Al3P2As (P3m1), (11-20) slab, 3.9 Å thick | PBE+D3(BJ) (remark: doubtful: it includes the strain energy of another functional's geometry) | surface formation energy: 0.91 J m⁻²
Ag2Ni3Sn2 (Cm), (010) slab, 6.0 Å thick | r2SCAN+rVV10 (remark: doubtful: it includes the strain energy of another functional's geometry) | surface formation energy: 1.35 J m⁻²
TaTiSi2 (R-3m), (11-20) slab, 7.1 Å thick | PBEsol | work function Φ: 4.57 eV
Mg2CdZn3O6 (Pmmm) | MACE-MPA-0 (machine-learned potential) | incompressibility: 155 GPa
WMoIrCo4Cu (Pm) | MS2 | density of states within about 0.4 eV of the Fermi energy: 0.871 states/eV per atom
K2WBr3Cl3 (Fmm2) | PBEsol (remark: doubtful) | density of states within about 0.4 eV of the Fermi energy: 0.742 states/eV per atom
Ta3CN2 (Amm2) | PW91 (remark: doubtful: the average over energy may be far from the value at the Fermi level itself, and can even change the other way) | density of states within about 0.4 eV of the Fermi energy: 0.230 states/eV per atom
Ti2NbN3 (Immm), (010) surface, 6.5 Å film | PBE | surface formation energy: 1.23 J m⁻²
TiRuO4 (Cmmm) | PBEsol+U | density of states within about 0.2 eV of the Fermi energy: 0.562 states/eV per atom | spin polarization near the Fermi level: -35.26 % | largest on-site spin moment: 0.803 Bohr magnetons
SrSnO3 (Imma), point defect Cl(O) (4-fold site), 16.7% Cl-doped | PBEsol | lattice constant a: 6.365 Å | unit-cell parameter b: 8.143 Å | unit cell dimension c: 6.129 Å | doped-site bond distance d_avg, averaged over the 2 nearest neighbours: 2.677 Å | volume change per atom: 18.55 %
BaAg2TiSe4 (I222), (001) slab, 8.4 Å thick | LDA | ionization potential (IP): 5.61 eV
Zn2PI (R3m), two-dimensional crystal, 3L | PBE+D3(BJ) | average nearest-neighbor distance: 2.405 Å | thickness t measured between outermost atomic centres: 18.03 Å | average interlayer distance d: 7.109 Å
MgCr2Se4 (Fd-3m) | PBE (remark: doubtful: it includes the strain energy of another functional's geometry) | E_f: -0.74 eV atom⁻¹
SiSe2, two-dimensional crystal | r2SCAN | ionization potential (IP): 6.21 eV
Li2ZrN2 (P-3m1), neutral Zr vacancy, 45-atom cell | revPBE | largest on-site spin moment: 0.206 Bohr magnetons
CrTaC2 (R-3m), (10-10) surface, 5.3 Å film | PBEsol | density of states within about 0.2 eV of the Fermi energy: 0.502 states/eV per atom | spin polarization near the Fermi level: 2.45 % | largest on-site spin moment: 0.636 Bohr magnetons
ZrTiO4 (C2) | PBEsol | unit cell dimension c: 5.718 Å | ρ: 4.378 g/cc | average nearest-neighbor distance: 1.932 Å | mean Zr–neighbor distance (6 nearest neighbors): 2.077 Å [experiment: ZrTiO4 (orthorhombic, Pbcn): density = 5.06 g/cm³]
2H-SiC, (10-10) slab, d_slab = 5.4 Å, hydrogen termination | optB88-vdW | computed minimum direct band gap: 3.717 eV [experiment: bulk SiC (cubic, F-43m): smallest direct gap = 6.0 eV (300 K)]
Al2GaP2As (Imm2), (010) slab, 17.6 Å thick | rSCAN | CBM depth below vacuum: 4.36 eV
AgAsO2 (C2), (001) slab, 18.9 Å thick | PBEsol | surface formation energy: 0.32 J m⁻²
MgZn5S3Te3 (Pm), point defect Zn(Te)[0] (site 1 of 3), pure-element reservoirs, 24-atom supercell | PBE+D3(BJ) (remark: doubtful: it includes the strain energy of another functional's geometry) | formation energy E_f: 3.98 eV
In5Al2GaTe8 (C2) | LDA (remark: doubtful: it includes the strain energy of another functional's geometry) | E_mix (ref. In5Ga3Te8 and In5Al3Te8, both C2): -28.78 meV per atom
GaSBr (Pmmn), sheet, 2 layers | PBE+D3(BJ) | CBM depth below vacuum: 4.93 eV
tetragonal Fe2B (I4/mcm), (101) slab, 4.8 Å thick | PBEsol | average nearest-neighbor distance: 2.042 Å | slab thickness between the outermost nuclei: 3.577 Å | min. internuclear distance: 1.981 Å